DFT results

* monoclinic hafnium oxide (space group P21/c, no. 14), Ni atom occupying a Hf lattice site (NiHf), charge +1, spin 1/2, about C1 symmetry, nucleus: O with 1 Ni at 1.95 Å and 2 Hf at 2.37 to 2.40 Å, with the most spin: r2SCAN on HSE06 geometries (remark: a lower, rearranged state exists; the ground state is unsure) quadrupole coupling eQVzz/h of ¹⁷O -11.2 MHz, net spin on the atom (in its Voronoi cell) 0.825 electrons
* α-quartz SiO2 (space group P3221), Fe on Si's site, charge -2, spin 2, about C2 symmetry, nucleus: O with 2 Si at 1.60 to 1.61 Å, 3.54 Å from the atom with the most spin, mean of 2 alike: r2SCAN on HSE06 geometries quadrupole coupling eQVzz/h of ¹⁷O -5.49 MHz, net spin on the atom (in its Voronoi cell) 0.001 electrons